Computed values

Task: estimate the r2SCAN ΔSCF on r2SCAN+rVV10 geometries result for a surface Ni atom (bonded to H and 4 Si, and to Ge of the adsorbate; 0.3 Å above the adsorbate-free surface's top heavy atom) beside intact adsorbed GeH4 on bare NiSi(010), in the setting Pnma, whose b is the shortest axis (coverage 0.89 per nm²) (remark: its lab check passed, but had no case like this; the thin slab distorts; the surface is metastable, as it has a lower form; partly dissociated, with a bond stretched by over 18%; at best metastable, as a reacted form is lower).
Answer: core-level Ni 2p3/2 binding-energy shift (relative to the substrate's own line) -0.22 eV, initial-state part of the Ni 2p3/2 shift (relative to the substrate's own line) -0.26 eV and final-state (screening) part of the Ni 2p3/2 shift (relative to the substrate's own line) 0.04 eV